Calculated properties

YPb3S4 in Pm-3m | DFT (LDA) | formation energy per atom: -0.9 eV per atom
HgBeS2 in R3m | DFT (LDA) | formation energy per atom: -0.6 eV per atom
SbAlP2 in P3m1 | rSCAN | formation energy per atom: -0.1 eV per atom
HgZn2SeTe2 in I-4m2 | PET-OMat-S+D3(BJ) (machine-learned potential) | formation energy per atom: -0.3 eV per atom